Calculated properties

Within r2SCAN, for the best-conducting or the mean polarisation, Nb3VO8 [P-4m2, no. 115] (wavelength: 633, thickness: 10) (remark: above a zero of ε1 at 1.05 eV that is too damped to count) is found to have a lowest plasmon excitation energy (polarization-averaged or polarized along the best-conducting direction) of 2.16 eV. Within r2SCAN, at 300 K with vibrations, HgAl2SiSb4 [I-42m, no. 121] is found to have an equilibrium volume at 300 K (r2SCAN + phonons) of 29.99 Å3/atom. Within r2SCAN+rVV10, MoSiP2S [P3m1] is found to have an incompressibility of 57 GPa. Within HSE, Ba2SrIr2O9 [Cm, no. 8] is found to have a calculated E_g (direct) of 2.18 eV, a theoretical density of 7.18 g/cm^3 and an E_compound − E_competing phases of 29 meV/atom. Within r²SCAN, the (11-20) surface of CaTiO3 [R-3c] is found to have a surface energy γ of 1.21 J m-2. yttrium(III) telluride [Immm, no. 71] (temperature: 300, bands: hse06, carriers: electrons, doping: 19) was studied in AMSET without the carriers' screening of phonons (r2SCAN's bands fitted to HSE06's, with spin-orbit coupling), where its n-type Seebeck coefficient S (10¹⁹ cm⁻³, 300 K, AMSET) equals -228 uV/K, its maximum n-type power factor at 300 K (AMSET) equals 9.4 μW/(cm K²), its (S²σ)_max along the best-performing axis (n-type, T = 300 K, AMSET) equals 11.0 μW/(cm K²), its ratio of the maximum n-type power factor along the best axis to the worst-axis power factor at the same carrier concentration (AMSET, 300 K) equals 1.4 and its zT_max (n-type, 300 K, assumed κ_lat) equals 0.20. Within r2SCANh, PbBiCuSnSe4 [R3m, no. 160] is found to have a calculated band gap E_g of 0.51 eV. MnCrVO6 [P42nm] was studied in r2SCAN+U, where its rigidity modulus equals 111 GPa and its Young's modulus E equals 289 GPa. Ca2PbS3 [Cmcm] was studied in r2SCAN+rVV10, where its m*_DOS,e equals 1.03 m_e, its DOS effective mass m_d* for holes equals 1.27 m_e, its minimum interband spacing to the next-higher band over near-edge electron states equals 0.00 eV, its minimum directional electron effective mass equals 0.15 m_e, its electron effective mass in the heaviest direction equals 3.91 m_e and its magnitude of the exchange splitting of the conduction band edge equals 0.00 eV. MgHfAlB6 [P6mm, no. 183] was studied in r²SCAN, where its calculated band gap E_g equals 0.00 eV. Ca3Al2As4 [C2/c, no. 15] was studied in phonons at Γ and the response to a field (r2SCAN), where its total (electronic + ionic) dielectric constant passed to AMSET equals 17.7 and its effective polar phonon energy equals 27 meV. neodymium dititanate [P2_1, no. 4] was studied in HSE (remark: 4f levels left out), where its calculated band gap E_g equals 4.54 eV. Within r²SCAN, ordered TaGe0.25Si1.75 [P3_212, no. 153] is found to have a rigidity modulus of 153 GPa and a Young's modulus E of 363 GPa. WRh2 [P2_1/m, no. 11] was studied in r²SCAN, where its calculated band gap E_g equals 0.00 eV. uvarovite garnet Ca3Cr2Si3O12 was studied in HSE, where its calculated E_g (direct) equals 5.37 eV. Within DD-r2SCANH with spin-orbit coupling, Li2ThWN4 [Pc] is found to have a calculated band gap E_g of 3.79 eV.